MgSiPAs, (010) film, approximately 8 Å in thickness, {110}-oriented in the parent tetragonal frame, bismuth in place of the outermost arsenic by mBEEF => CBM depth below vacuum 4.12 eV
ordered In0.8Ga0.2As (I-4, tetragonal), (100) facet, 14.2-Å-thick slab by WC => CBM depth below vacuum 3.71 eV
CuBiO3, (001) film, slab thickness of about 13 Å, surface indexed in the ordered cell by DFT-PBEsol => CBM depth below vacuum 4.95 eV
ordered Cd0.75Hg0.25S0.75Se0.25 (Cm, monoclinic), (010) facet, 8.4-Å-thick slab by r²SCAN+D4 => CBM depth below vacuum 4.29 eV